Computed values

compound, symmetry, method, result
orthorhombic Zr3Se4, No. 65, DFT-r2SCAN, width of the hyperbolic range of photon energy 0.00 eV; chroma C* 28; lightness L* 66; redness a* 18; yellowness b* 21; least plasma energy over polarisations 4.06 eV
hexagonal SrMg5, No. 191, DFT-r2SCAN, width of the hyperbolic range of photon energy 0.00 eV; chroma C* 2; lightness L* 90; redness a* -1; yellowness b* 2; least plasma energy over polarisations 4.89 eV
monoclinic Sr4Ta3VO12, No. 12, DFT-r2SCAN, width of the hyperbolic range of photon energy 0.32 eV; chroma C* 26; lightness L* 37; redness a* 17; yellowness b* 19; least plasma energy over polarisations 1.05 eV
Sc17Ti18N36, C2/m, DFT-r2SCAN, width of the hyperbolic range of photon energy 0.00 eV; chroma C* 12; lightness L* 51; redness a* -10; yellowness b* -5; least plasma energy over polarisations 3.78 eV
trigonal Ga7N6, No. 156, DFT-r2SCAN, width of the hyperbolic range of photon energy 0.58 eV; chroma C* 2; lightness L* 52; redness a* -2; yellowness b* 1; least plasma energy over polarisations 0.69 eV
orthorhombic IrTe2, No. 58, DFT-r2SCAN, width of the hyperbolic range of photon energy 0.00 eV; chroma C* 5; lightness L* 71; redness a* -1; yellowness b* -5; least plasma energy over polarisations 3.48 eV
rhombohedral Sb4Te3, No. 166, r2SCAN+D4, width of the hyperbolic range of photon energy 0.00 eV; chroma C* 3; lightness L* 87; redness a* 1; yellowness b* -3; share of sunlight that a flat surface absorbs 33 %
hexagonal Sc3SiN2, No. 194, DFT-r2SCAN, width of the hyperbolic range of photon energy 0.00 eV; chroma C* 4; lightness L* 74; redness a* 0.00; yellowness b* 4; least plasma energy over polarisations 1.61 eV